DFT results

At the PBEsol+SOC level, TaRh [Pmma] shows a density of states within about 0.2 eV of the Fermi level of 0.925 states/eV per atom.

At the r²SCAN level, Ti6NiAs2 [P-62m] shows a density of states within about 0.2 eV of the Fermi level of 0.718 states/eV per atom.

At the GGA-PBEsol level, RuIrCo [Pmm2] shows a density of states within about 0.2 eV of the Fermi level of 1.290 states/eV per atom, a spin polarisation near the Fermi level of 2.83 % and a largest spin moment on one atom of 0.753 μB.

According to optB88-vdW, YLu2Au3 [P4/mmm] has a density of states within about 0.2 eV of the Fermi level of 0.493 states/eV per atom.

According to rVV10, Hf6C3N [C2] has a density of states within about 0.2 eV of the Fermi level of 0.406 states/eV per atom.

Measurements on unstrained Mn3Ge (D0_19, P63/mmc) find an ordered moment of 2.4 μB (for Mn, 77 K, composition Mn3.4Ge). According to PBEsol+SOC, Mn3Ge [Pm-3m] (uniaxially strained by -3% along [001]) has a density of states within about 0.2 eV of the Fermi level of 1.091 states/eV per atom, a largest spin moment on one atom of 1.683 μB and a largest orbital moment on one atom, in size of 0.024 μB.

At the r²SCAN level, MgAu5P [P4/mmm] shows a density of states within about 0.2 eV of the Fermi level of 0.322 states/eV per atom.

At the HSE06 level, SrIn [Pm-3m] shows a density of states within about 0.2 eV of the Fermi level of 0.409 states/eV per atom, a mean Fermi velocity of 10.16 10⁵ m/s, a shear modulus (Hill average) of 18.20 GPa, a Young's modulus (Hill average) of 45.25 GPa, an energy relative to the R-3m structure of -95.76 meV/atom and a Poisson's ratio (Hill average) of 0.243.